Computed values

At the DFT-PBEsol level, a single W adatom at a triangular-microfacet step edge (B step) on the (0001) face of Os (remark: the same calculation in r2SCAN+rVV10 missed its lab check on metal adatoms) shows an energy change on adsorbing a free atom at the step's foot (negative if bound) of -8.394 eV.
According to PBEsol ΔSCF on r2SCAN+rVV10 geometries, an O atom (in C7H12HfNO; bonded to H and Hf, and to Zr of the surface) of the adsorbed product of the step O-Hf(C5H5)(NMe2)2* + H2O → O-Hf(C5H5)(NMe2)(OH)* + HNMe2 (earlier: HfCp(NMe2)3 binds at O-H and loses NMe2 as HNMe2) on hydroxylated m-ZrO₂(001) at a bridging OH coverage of 7.5 nm⁻² (surface concentration Γ = 0.93 nm⁻²) (remark: its lab check passed, but had no case like this; the product may have lower forms) has a BE(O 1s) relative to E_vac of the surface prior to adsorption (single-line experimental calibration) of 536.82 eV and a XPS chemical shift of O 1s from the substrate component of 1.69 eV.
According to DFT-HSE06, a tin dopant on a cadmium site (Sn_Cd) in zinc blende cadmium telluride (most stable configuration of each charge state) (remark: not checked against measurements) has an ε(+1/0) − E_VBM at ΔV/V = -1.5% (hydrostatic) of 0.905 eV, an ε(+1/0) − E_VBM at ΔV/V = +1.5% (hydrostatic) of 0.877 eV, a Fermi level above E_V at which the stable charge state changes between +1 and 0, with -2% biaxial strain in the (001) plane of 0.844 eV, a Fermi level above E_V at which the stable charge state changes between +1 and 0, with +2% biaxial strain in the (001) plane of 0.782 eV, an ε(+1/0) − E_VBM under [110] uniaxial stress at -1% strain of 0.852 eV and an ε(+1/0) − E_VBM under [110] uniaxial stress at +1% strain of 0.861 eV.
At the r2SCAN ΔSCF on r2SCAN+rVV10 geometries level, a Cl atom (bonded to S; accepting an H bond from O; one of 2 alike) of intact adsorbed SOCl2 on amorphous HfO2 with 6.7 OH per nm² (coverage 0.84 per nm²) (remark: not checked against measurements; one small patch, and a learned potential made the glass; at best metastable, as a reacted form is lower; less sure, as electrons probably drifted into a level that the hole pulls down) shows a chemical shift ΔE_b of the chlorine 2p3/2 binding energy relative to chlorine bonded to sulfur in SOCl₂ vapour of -1.96 eV and an electronic relaxation part of the chlorine 2p3/2 XPS shift, referenced to Cl attached to S in SOCl₂ vapour of -1.65 eV.
At the r2SCAN+rVV10 level, the reaction Si-Si + H2 → Si-H + H-Si of one molecule with one Si-Si bond in SiOₓ glass (x = 1.75, simulated as Si₄₀O₇₀) (averaged over 2 representative bonds) (remark: this method missed its lab check on reaction energies; the glass is a bond-switching model; many such bonds gave no path) shows an overall reaction energy from the free gas molecule and guest-free glass to the product (negative if downhill) of 0.28 eV.
According to LAK on r2SCAN geometries, an In atom (bonded to 6 O; 3.93 Å from the defect) at an O vacancy holding one H (charge -1; as H on metal; the missing O was bonded to 4 In; nearest metals In at 1.7 Å, In at 2.3 Å, In at 2.4 Å, In at 2.7 Å and In at 3.2 Å) in amorphous In-Ga-O with In:Ga = 3:1 (remark: such values missed their lab check, which had only other elements; a learned potential made the glass; it may ionize in a larger cell; metals trap two of the electrons, and in HSE06 such forms are almost never as stable as charge +1) has a QCC C_Q for In-115 of -134 MHz.
At the PBEsol ΔSCF on r2SCAN geometries level, an added Si atom (bonded to 4 O at 1.70 to 1.94 Å; 2.8 Å into the monoclinic HfO2(010) from the electrode's outer plane) at Si on Hf's site (2.8 Å into the monoclinic HfO2(010) from the electrode's outer plane) in a stack of monoclinic HfO2(010) between W(110) electrodes (remark: atoms' shifts narrowly missed their lab check; one small model of the interface; includes a wider rearrangement of the stack; atoms move off their sites; the oxide's binding energies are probably too high) shows a Si 2p core-electron binding energy (CEBE) from the Fermi level, with one-line calibration to experiment of 102.00 eV.
At the DFT-r2SCAN level, one excess Co atom in amorphous Si-rich silicon nitride (SiN) hydrogenated to 13 at.% H (midgap Fermi level) (remark: not checked against measurements; the glass is a bond-switching model; no lower charge was tried) shows an equilibrium charge state of -1 e.
According to harmonic transition-state theory on r2SCAN+rVV10//rev-vdW-DF2, RhCl(CO)(a) → RhCl(a) + CO(a) on oxygen-precovered rhodium (211) at 15.0 O nm⁻² (1.07 nm² of surface per periodic cell) (remark: the same calculation in rev-vdW-DF2 missed its lab check on clean surfaces' barriers; the surface itself rearranges; the layer rearranges into a higher form than its reference, and a lower one may exist; the search may have missed a lower arrangement of the layer; the slab's lower magnetic state isn't used) has a decadic logarithm of the forward rate coefficient in s⁻¹ at 200 °C of -10.0, a decadic logarithm of the forward rate coefficient in s⁻¹ at 300 °C of -5.7 and a decadic logarithm of the forward rate coefficient in s⁻¹ at 400 °C of -2.7.
At the r2SCAN+rVV10//rev-vdW-DF2 level, the reaction Zr(CH3O)(MeCp)2(CH3)* + H* → Zr(CH3O)(MeCp)2* + CH4* on Si-terminated ZrSi2(021) (axes c < a < b) (remark: this method puts whole depositions too far uphill) shows an energy of reaction with all species adsorbed separately of -0.22 eV.
At the PBE0-D3(BJ)/SMD//B3LYP-D4 with no outer waters level, the aqueous equilibrium [Ce(C2H4NO2)2(H2O)5]⁺ + C2H4NO2⁻ ⇌ [Ce(C2H4NO2)3(H2O)3] + 2 H2O (ligand, in any protonation state: glycinate) (remark: the same calculation in ωB97M-V/SMD missed its lab check; the method's mean absolute error on like measurements is 10.0 log units) shows a decadic logarithm of the complexation constant at 25 °C of 7.7.
At the optB88-vdW//rev-vdW-DF2 level, MoOCl₄ adsorbed on the I-precovered (5.6 nm⁻²), Si-terminated (112) surface of tetragonal MoSi₂ (1.24 nm² of surface per periodic cell) (remark: the same calculation in rev-vdW-DF2 missed its lab check on clean surfaces; the surface itself rearranges; the layer rearranges into a higher form than its reference, and a lower one may exist; the search may have missed a lower arrangement of the layer) shows a surface binding energy of the adsorbate, E_b (negative if bound) of -1.52 eV.
According to harmonic transition-state theory on optB88-vdW//rev-vdW-DF2, the reaction NiF2* → NiF* + F* on Ni/Si-terminated NiSi(010) (axes b < a < c) (remark: the same calculation in rev-vdW-DF2 missed its lab check on barriers) has a decadic logarithm of the forward rate coefficient in s⁻¹ at 200 °C of 11.6, a decadic logarithm of the forward rate coefficient in s⁻¹ at 300 °C of 11.8, a decadic logarithm of the forward rate coefficient in s⁻¹ at 400 °C of 11.9 and a log10 of the site-normalized backward rate constant in s⁻¹ at unit coverages, 300 °C of -0.9.
At the HISS level, a complex of a gallium vacancy defect and a phosphorus dopant on a nitrogen site (Vac_Ga–P_N) in α-gallium nitride (net magnetization 1 μB (q = -2), 0 μB (q = -3)) (remark: the same atoms are lower as another defect; such values missed their lab check) shows a spectral width of the emission at T = 0 K (h⁺ capture, initial q = -3) of 0.37 eV.
At the DFT-HSE06 level, La on Al's site next to interstitial Cu in alpha-Al2O3 (R-3c) (charge +3, spin 1, about C1 symmetry, nucleus: O with 4 Al at 1.89 to 2.16 Å and 1 Cu at 1.93 Å, 1.93 Å from the atom with the most spin) shows an isotropic ¹⁷O hyperfine constant A_iso of -18.2 MHz, a ¹⁷O dipolar hyperfine coupling T (A∥ = a_iso + 2T) of -13.8 MHz, an electric quadrupole interaction constant eQV_zz/h of O-17 of -2.91 MHz, an EFG asymmetry parameter η of 0.83, a ∫(ρ↑ − ρ↓) dV over the atom's Voronoi cell of 0.143 electrons and a PAW-sphere s spin population of the atom of 0.005 electrons.
At the ωB97X-D3(BJ) level, gaseous ScCl2(OSiMe3)⁻ (doublet, anion of: dichloro(trimethylsiloxo)scandium) shows a central atom–ligand distance d(Sc–Cl) of 2.410 Å, a r(Sc-O) of 1.951 Å, a Cl–Sc–Cl angle of 123 degrees, a smallest Cl–Sc–O valence angle of 118 degrees and a largest Cl–Sc–O bond angle of 119 degrees.
According to DFT-PBEsol, Zn_6/c-TaN(100) (clean surface, distorted cubic substrate) (most stable isomer lying flat on the surface) (remark: a soft, vacancy-free slab, unlike the real crystal) has a shortest Zn-Zn internuclear distance in the cluster of 2.50 Å, a minimum distance to surface N atoms of 2.12 Å, a total Bader charge of the cluster of -0.26 e, a total Hirshfeld spin moment of the cluster of 0.0 Bohr magnetons and an adhesion energy relative to the free cluster frozen in its supported geometry (positive = bound) of 5.76 eV.
At the DFT-r2SCAN level, hexagonal zinc oxide (ZnO) (P6₃mc, No. 186) (hexagonal wurtzite, one-dimensional strain perpendicular to (101̄0), lateral cell dimensions kept constant) shows a min. phonon freq. (15% tensile strain, small-supercell q-points, excl. Γ acoustic modes, imaginary if < 0) of 2.28 THz.
At the r2SCAN+rVV10 on rev-vdW-DF2 geometries level, an ordered monolayer of the phosphonic acid C12H27O3P (R-PO(OH)2 → RPO3H* + ½ H2, R = dodecyl) on (110) face of bare copper (3.72 molecules/nm², 1 per cell) (remark: not checked against measurements) shows a bare-surface work function Φ_0 of 4.55 eV.
According to r2SCAN+rVV10, a single Co adatom on the Ta(110) surface whose outermost layer is one-quarter Pt (remark: the added element's arrangement is assumed) has a distance to the closest Ta atom at the energetically most favorable site of 2.43 Å, a height above the topmost atom of the clean surface at the most stable adsorption site of 1.44 Å, a Bader charge in the most favourable adsorption site of -0.33 e and a magnitude of the Hirshfeld atomic spin population N↑ − N↓ of the adatom at the minimum-energy site of 1.82 Bohr magnetons.
According to DFT-r2SCAN, vacancy-mediated molybdenum diffusion in cubic Ir-Al compound IrAl (Pm3̄m, No. 221) (substituting for Al, as a complex with a vacant Al site) (remark: this method missed its lab check; the ideal crystal is unstable in this method) has an activation energy of diffusion at a fixed vacancy concentration of 3.54 eV.
At the LAK on r2SCAN geometries level, an O atom (bonded to 3 Ga; 2.88 Å from the defect) at an O vacancy holding two H (charge +2; as one H on metal and a hydroxyl; the missing O was bonded to 3 Ga; nearest metals Ga at 1.7 Å, Ga at 2.1 Å, Ga at 2.9 Å, Ga at 3.3 Å and Ga at 3.4 Å) in amorphous Ga2O3 (remark: such values missed their lab check; a learned potential made the glass) shows a ¹⁷O quadrupole coupling constant (C_Q) of 5.28 MHz.
At the ωB97M-V//ωB97X-D3(BJ) level, the vapor-phase ligand metathesis of Mo(CH₂CHCH₂)₄ with AlH₃ giving MoH(CH₂CHCH₂)₃ and AlH₂(CH₂CHCH₂) (remark: not checked against measurements) shows a ΔH_r(T = 298 K) of 18.4 kJ mol⁻¹, a reaction Gibbs free energy (T = 100 °C, p = 1 bar) of -11.1 kJ mol⁻¹, a reaction Gibbs free energy (T = 200 °C, p = 1 bar) of -18.6 kJ mol⁻¹, a reaction Gibbs free energy (T = 300 °C, p = 1 bar) of -26.1 kJ mol⁻¹ and a reaction Gibbs free energy (T = 400 °C, p = 1 bar) of -33.6 kJ mol⁻¹.
According to HSE06-D3(BJ)//r2SCAN+rVV10, the etch step *OH + *OH → *O + H2O(g) (H2O forming from OH and a neighbouring OH; once the site has reacted with 2 HF) on bare (111) surface of cubic bixbyite In₂O₃ (computational cell spanning 1.78 nm² in the surface plane) (remark: not checked against measurements; other bonds change too; the initial surface may have a lower form) has a reaction energy (to the separated products, at the best site found) of 1.76 eV.